Simulation summary

Task: estimate the HSE06 result for hexagonal SrNaSb in P63/mmc, no. 194 (uniaxial strain ∥ [1-100]: +1%, transverse dimensions constant).
Answer: calculated minimum direct band gap 0.224 eV, elastic strain energy 0.267 meV per atom and uniaxial stress (+ tensile, − compressive) 0.430 GPa

Q: What does r²SCAN+SOC give for In3Bi3Te5Se in Cm (remark: doubtful: the gap is so narrow that the bands may be crossed or inverted)?
A: The calculated minimum direct band gap is 0.046 eV.

Q: What does HSE06+D3(BJ) give for triclinic C22H18O2 in P-1, no. 2 (at 4 GPa)?
A: The calculated minimum direct band gap is 2.940 eV.

Q: What does HSE06+D3(BJ) give for monoclinic C20H8N2S4 in P21, no. 4?
A: The calculated minimum direct band gap is 2.547 eV and the direction-averaged hole mass mh (harmonic mean) is 5.052 m_0.

Q: What does HSE06 give for rhombohedral Sc4ZnAs4S in R3m, no. 160 (under uniaxial strain of -0.5% in the [11-20] direction)?
A: The calculated minimum direct band gap is 1.988 eV.

Q: What does r²SCAN+D4 give for monoclinic AlInCu2O4 in P2/m, no. 10 (under biaxial strain of +1% in the (100) plane)?
A: The calculated minimum direct band gap is 1.455 eV.

Q: What does HSE06 give for monoclinic Al4CaBaO8 in Pm, no. 6?
A: The calculated minimum direct band gap is 6.151 eV and the median photon energy hν for optical transitions is 13.91 eV.

Q: What does BEEF-vdW give for hemusite (MoSnCu6S8) (at 8 GPa)?
A: The calculated minimum direct band gap is 0.977 eV.